Simulation summary

r2SCAN + T-matrix and Boltzmann transport predicts that interstitial Si in α-Ga2O3 (space group R-3c) (charge +4, no free-carrier scattering, 1e20 defects/cm³) (remark: this method missed its lab check on dopants that give free carriers; the defect's scattering is probably a little low) has a mean phonon-defect scattering rate from the force-constant change alone (1.5 THz) of 13 ns⁻¹, a mean phonon-defect scattering rate from the force-constant change alone (2 THz) of 43 ns⁻¹, a mean phonon-defect scattering rate from the force-constant change alone (3 THz) of 270 ns⁻¹, a mean phonon-defect scattering rate from the force-constant change alone (4 THz) of 210 ns⁻¹, a mean phonon-defect scattering rate from the force-constant change alone (6 THz) of 200 ns⁻¹ and a mean phonon-defect scattering rate from the force-constant change alone (8 THz) of 260 ns⁻¹.
r2SCAN+rVV10 predicts that Y- and Ta-codoped o-HfO<sub>2</sub> (Pca2₁), Y at 6.25% and Ta at 6.25% of the cation sublattice ((001) thin film, in-plane biaxial strain -2%, one Hf<sub>28</sub>Y<sub>2</sub>Ta<sub>2</sub>O<sub>64</sub> quasirandom supercell, homogeneous ferroelectric switching with the path passing through the tetragonal polymorph) (remark: not checked against measurements) has a switching barrier of 75.2 meV per formula unit, an energy of the reversed state relative to the start, with the dopants left in place of -3.9 meV per formula unit and a spontaneous polarization (half the charge switched along c) of 59.6 μC/cm².